formula, space group, system, functional, remark, result, measured
B5N2P3, Imm2, -, r²SCAN, doubtful: it includes the strain energy of another functional's geometry, formation energy per atom -0.4 eV atom⁻¹, -
fluorite SrF2, Fm-3m, "(110) surface, 8.0 Å film", LDA, -, ionisation energy 6.9 eV, "SrF2 (Fm-3m): ionisation energy = 10.96 eV (printed as work function, Fermi energy plus half the gap)"